Within r2SCAN+rVV10 on rescaled rev-vdW-DF2 geometries, atomic F on the Al-terminated γ-TiAl(110) surface (indices of the four-atom cell, 1.5 F atoms/nm², most stable site) (remark: the same calculation in rev-vdW-DF2 missed its lab check on pure metals; the slab may have a lower magnetic state) is found to have an adsorption energy (F taken from gaseous HF minus ½ H2, negative if exothermic) of -1.61 eV. InGaZnO4 (R3m) with Zr on 25% of the In sites (3.1×10²¹ cm⁻³) (crystal with Ga and Zn in separate layers, periodic array of neutral dopants, at the undoped r2SCAN lattice, no spin-orbit coupling) was studied in r2SCAN (remark: the same calculation in HSE06 missed its lab check), where its absorption-edge blueshift of the pristine host in the rigid-band approximation (RBA) at equivalent electron doping equals 1.984 eV, its m*e,opt of the undoped host in the RBA at matched carrier density equals 0.659 mₑ and its unscreened intraband plasma energy ħω_p of the dopant-free host with the Fermi level rigidly shifted to the same electron density equals 2.53 eV. Within RPBE//rev-vdW-DF2, the surface reaction SiI2CH3_ads → CH3_ads + SiI2_ads on Mo3Si(110), Si termination is found to have a transition-state energy relative to the adsorbed reactant of 1.39 eV. Within PBEsol, wurtzite AlN in which Ca replaces 6.25% of the cations and 2.08% of the N sites are left vacant for charge compensation (stress-free, Al45Ca3N47 SQS supercell, one configuration) is found to have a √(C33^D/ρ) of 9.94 km s⁻¹. the bimolecular gas-phase addition step H2 + MoO2I2 → Mo(OH)2I2 was studied in transition-state theory with Eckart tunneling on PBE0-D3(BJ)//ωB97X-D3(BJ) (remark: not checked against measurements; needs a change of spin, so may be far slower; may be far slower at low pressure; a path in another spin may be far faster), where its common logarithm of the limiting high-pressure second-order rate constant in cm³/(molecule·s) at 100 °C via the singlet pathway equals -38.0, its common logarithm of the limiting high-pressure second-order rate constant in cm³/(molecule·s) at 200 °C via the singlet pathway equals -33.7, its common logarithm of the limiting high-pressure second-order rate constant in cm³/(molecule·s) at 300 °C via the singlet pathway equals -30.2 and its common logarithm of the limiting high-pressure second-order rate constant in cm³/(molecule·s) at 400 °C via the singlet pathway equals -27.7. GaMe3 adsorbed on fluorinated bixbyite Y2O3(111), with 3.1 bridging F per nm² (coverage 0.52 per nm², intact) was studied in r2SCAN+rVV10, where its slab deformation energy equals 0.21 eV, its energy cost of distorting the adsorbate from its free geometry to its adsorbed geometry equals 0.47 eV, its interaction energy of adsorbate and substrate frozen in their adsorbed geometries equals -2.55 eV and its dispersion component of the adsorption energy from the nonlocal correlation functional equals -0.42 eV. Within r2SCAN ΔSCF on r2SCAN+rVV10 geometries, a Hf atom (in C11H24HfN3; bonded to 3 N and 5 C, and to 2 O of the surface) of reacted HfCp(NMe2)3 (split into C9H17HfN2 (on O) and C2H7N (with H from the slab, with no bond to the surface)) on a-HfO2 (6.7 OH/nm²) (adsorption density 0.84 nm⁻²) (remark: its lab check passed, but had no case like this; one small patch, and a learned potential made the glass; other products may be lower; less sure for a transition metal in a compound) is found to have a hafnium 4f7/2 core-electron binding energy shift (ΔCEBE) from the same level in the substrate of -0.58 eV, a ΔBE_initial(Hf 4f7/2) vs. substrate peak of -0.47 eV and a final-state (screening) contribution to the Hf 4f7/2 binding energy shift from the substrate line of -0.11 eV. Within r2SCAN ΔSCF on r2SCAN+rVV10 geometries, a C atom (in C2H5Zn; bonded to 2 H, C and Zn, and to Ni of the surface) of reacted ZnEt2 (split into C2H5Zn (on Ni and Si) and C2H5 (on Si)) on clean (010)-oriented NiSi surface (Pnma convention, b shorter than a and c) (adsorption density 0.44 nm⁻²) (remark: not checked against measurements; the thin slab distorts; the surface is metastable, as it has a lower form; other products may be lower) is found to have a core-level C 1s binding-energy shift (relative to C bonded to 2 H, C and Zn in gaseous ZnEt2, after adding the adsorbate-free surface's work function) of -1.36 eV, an initial-state part of the C 1s shift (relative to C bonded to 2 H, C and Zn in gaseous ZnEt2, after adding the adsorbate-free surface's work function) of 1.39 eV and a final-state (screening) part of the C 1s shift (relative to C bonded to 2 H, C and Zn in gaseous ZnEt2, after adding the adsorbate-free surface's work function) of -2.75 eV.